Simulation summary

Boltzmann equation in r2SCAN gives Tl2GaGe2Si2BO12 [I41, No. 80] a wave-like tunneling fraction of the lattice thermal conductivity at 300 K calculated with r2SCAN of 80 %, a κ_ph anisotropy ratio (max/min, 300 K, r2SCAN-BTE) of 1.16, a r2SCAN BTE phonon thermal conductivity κ_ph in the direction of poorest heat conduction at 300 K of 0.76 W/(m K), a mean fractional phonon linewidth ⟨Γ/ω⟩ at T = 300 K from r²SCAN of 6.1 % and a r2SCAN BTE lattice thermal conductivity at 300 K, averaged over x, y and z of 0.80 W/(m K).
Boltzmann equation in r2SCAN gives Cs2Rb8Cr11Te16 [Cm, No. 8] a wave-like tunneling fraction of the lattice thermal conductivity at 300 K calculated with r2SCAN of 44 % and a mean fractional phonon linewidth ⟨Γ/ω⟩ at T = 300 K from r²SCAN of 5.0 %.